With r2SCAN+SOC, we obtain for the (100) surface of Sc3Se2S (space group Immm, No. 71) (3.7-Å-thick slab) an electronic DOS in a window of about ±0.2 eV centered on the Fermi energy of 0.675 states/eV per atom.
Calculations on the (110) surface of InZnLa2 (space group P4/mmm, No. 123) (10.6-Å-thick slab) with vdW-DF2 (remark: doubtful: the cells may differ in a second way, such as a distortion that only some of them made, so their differences needn't come from the stated change) yield an electronic DOS in a window of about ±0.2 eV centered on the Fermi energy of 0.986 states/eV per atom.
With HSE06, we obtain for the (110) surface of Al3Ag7 (space group Pmm2, No. 25) (7.1-Å-thick slab) (remark: doubtful) an electronic DOS in a window of about ±0.2 eV centered on the Fermi energy of 0.366 states/eV per atom.
Calculations on AlCoY2 (space group P4/mmm, No. 123) with WC yield an electronic DOS in a window of about ±0.2 eV centered on the Fermi energy of 0.522 states/eV per atom, a mean carrier speed at the Fermi energy of 3.828 10⁵ m/s, a near-EF spin polarization of 10.52 % and a largest on-site spin moment of 0.960 μB.
With GGA-PBEsol, we obtain for a (100) film of MnCoSn4 (about 10 Å thick, with Pb for the outermost Sn) an electronic DOS in a window of about ±0.2 eV centered on the Fermi energy of 0.767 states/eV per atom, a near-EF spin polarization of -19.47 % and a largest on-site spin moment of 3.146 μB.
With HISS, we obtain for the (0001) surface of Pd6La2P (space group R-3m, No. 166) (22.6-Å-thick slab) an electronic DOS in a window of about ±0.2 eV centered on the Fermi energy of 0.283 states/eV per atom.
With SG4, we obtain for the (010) surface of Sn3CuAu2 (space group Cmcm, No. 63) (11.2-Å-thick slab) an electronic DOS in a window of about ±0.2 eV centered on the Fermi energy of 0.490 states/eV per atom.
With GGA-PBEsol, we obtain for ZnAgMgSr (space group R3m, No. 160) an electronic DOS in a window of about ±0.2 eV centered on the Fermi energy of 0.542 states/eV per atom, a mean carrier speed at the Fermi energy of 6.395 10⁵ m/s, a Voigt–Reuss–Hill shear modulus of 17.72 GPa, a Hill-averaged Young's modulus of 45.72 GPa, a C11 of 83.32 GPa and a C12 of 35.99 GPa.
Calculations on the (11-20) surface of ZnCuPdCa (space group R3m, No. 160) (8.5-Å-thick slab) with vdW-DF-C09 yield an electronic DOS in a window of about ±0.2 eV centered on the Fermi energy of 0.467 states/eV per atom.
Calculations on U2CrN3 (space group Immm) with r²SCAN (remark: doubtful) yield an electronic DOS in a window of about ±0.2 eV centered on the Fermi energy of 0.738 states/eV per atom, a near-EF spin polarization of 42.45 % and a largest on-site spin moment of 1.750 μB.
With GGA-PBEsol, we obtain for the (100) surface of W3VN4 (space group Imm2, No. 44) (5.7-Å-thick slab) an electronic DOS in a window of about ±0.2 eV centered on the Fermi energy of 0.554 states/eV per atom.
With GGA-PBEsol, we obtain for the (110) surface of L10 NiCo (5.1-Å-thick slab) an electronic DOS in a window of about ±0.2 eV centered on the Fermi energy of 1.548 states/eV per atom, a near-EF spin polarization of -79.34 % and a largest on-site spin moment of 1.966 μB.
Calculations on the (010) surface of RhMgSi2 (space group Cmcm, No. 63) (4.5-Å-thick slab) with HSE06 yield an electronic DOS in a window of about ±0.2 eV centered on the Fermi energy of 0.621 states/eV per atom.
With LDA, we obtain for the (110) surface of MoNi2Zn (space group P4/mmm) (11.1 Å film) an electronic DOS in a window of about ±0.2 eV centered on the Fermi energy of 0.733 states/eV per atom.
Calculations on the (110) surface of V2Pt3Zn (space group P4/mmm) (7.7 Å film) with r²SCAN yield an electronic DOS in a window of about ±0.2 eV centered on the Fermi energy of 0.873 states/eV per atom.
Calculations on the (010) surface of Ti6WIr5 (space group Cmmm) (19.3 Å film) with SOGGA yield an electronic DOS in a window of about ±0.2 eV centered on the Fermi energy of 0.650 states/eV per atom.
With LDA, we obtain for the (110) surface of Pd3Te2 (space group Cmcm, No. 63) (14.8-Å-thick slab) an electronic DOS in a window of about ±0.2 eV centered on the Fermi energy of 0.592 states/eV per atom.
Calculations on the (100) surface of RuYSi (space group P4/nmm, No. 129) (10.4-Å-thick slab) with GGA-PBEsol yield an electronic DOS in a window of about ±0.2 eV centered on the Fermi energy of 0.851 states/eV per atom.
Calculations on the (110) surface of Zn5Sc4Ca (space group P4/mmm, No. 123) (9.5-Å-thick slab) with BEEF-vdW yield an electronic DOS in a window of about ±0.2 eV centered on the Fermi energy of 1.017 states/eV per atom.
Calculations on the (001) surface of rock-salt ZrN (space group Fm-3m) (15.9 Å film) with LDA yield an electronic DOS in a window of about ±0.2 eV centered on the Fermi energy of 0.339 states/eV per atom.
With GGA-PBEsol, we obtain for the (110) surface of AgAuScY (space group F-43m, No. 216) (7.4-Å-thick slab) an electronic DOS in a window of about ±0.2 eV centered on the Fermi energy of 0.993 states/eV per atom.
With HSEsol, we obtain for ZnZr5 (space group P4/mmm, No. 123) an electronic DOS in a window of about ±0.2 eV centered on the Fermi energy of 1.015 states/eV per atom.
With LDA, we obtain for delta-titanium dihydride (space group Fm-3m, No. 225) (remark: doubtful: the average over energy may be far from the value at the Fermi level itself, and can even change the other way) an electronic DOS in a window of about ±0.2 eV centered on the Fermi energy of 0.582 states/eV per atom.
Calculations on the (11-20) surface of VZrHf2N4 (space group R3m, No. 160) (7.9-Å-thick slab) with r²SCAN yield an electronic DOS in a window of about ±0.2 eV centered on the Fermi energy of 0.508 states/eV per atom.
Calculations on the (100) surface of Co5Nb (space group Cmmm, No. 65) (7.1-Å-thick slab) with GGA-PBEsol yield an electronic DOS in a window of about ±0.2 eV centered on the Fermi energy of 1.381 states/eV per atom, a near-EF spin polarization of -58.45 % and a largest on-site spin moment of 1.644 μB.
With SOGGA, we obtain for the (010) surface of Hf4O (space group Fdd2, No. 43) (13.9-Å-thick slab) an electronic DOS in a window of about ±0.2 eV centered on the Fermi energy of 0.848 states/eV per atom.
Calculations on the (010) surface of GaNi2Y2 (space group Immm, No. 71) (13.2-Å-thick slab) with r²SCAN yield an electronic DOS in a window of about ±0.2 eV centered on the Fermi energy of 0.770 states/eV per atom.
With GGA-PBEsol, we obtain for GaCuPdHf (space group F-43m, No. 216) an electronic DOS in a window of about ±0.2 eV centered on the Fermi energy of 0.359 states/eV per atom, a mean carrier speed at the Fermi energy of 5.158 10⁵ m/s, a Voigt–Reuss–Hill shear modulus of 23.12 GPa, a Hill-averaged Young's modulus of 66.18 GPa, a C11 of 169.5 GPa and a C12 of 156.9 GPa.
With GGA-PBEsol, we obtain for the (10-10) surface of Ti3Zr3Ge2Si (space group P-62m, No. 189) (18.2-Å-thick slab) an electronic DOS in a window of about ±0.2 eV centered on the Fermi energy of 0.788 states/eV per atom.
With HSE06, we obtain for the (10-10) surface of CaCu2Ge (space group P63/mmc) (10.7 Å film) (remark: doubtful) an electronic DOS in a window of about ±0.2 eV centered on the Fermi energy of 0.346 states/eV per atom.
With GGA-PBEsol, we obtain for a thin (11-20)-oriented layer of RhBaTeO6 (slab thickness of about 8 Å, surface indexed in the ordered cell) an electronic DOS in a window of about ±0.2 eV centered on the Fermi energy of 0.219 states/eV per atom, a near-EF spin polarization of -88.12 % and a largest on-site spin moment of 0.566 μB.
With GGA-PBEsol, we obtain for the (101) surface of Pd5Pt4Ge4 (space group I4/m, No. 87) (7.4-Å-thick slab) an electronic DOS in a window of about ±0.2 eV centered on the Fermi energy of 0.461 states/eV per atom.